Simulation summary

Si: silicon with 1 B, 1 O and 1 H added, and 2 Si removed, structure 016681; PBEsol; ΔE vs. initial structure -0.19 eV